DFT results

When the reaction [C4H9S]* + GaCl3 → Cl* + [C4H9S]GaCl2 at a full inhibitor layer of butanethiol (bound by BuSH → C4H9S* + ½ H2; 5.6 per nm²) on bare TiN(100) (1.78 nm² cell) is calculated with optB88-vdW//r2SCAN+rVV10 (remark: not checked against measurements; other bonds change too; the reference layer relaxed to a lower form), the E(separated products) − E(separated reactants) is 0.88 eV.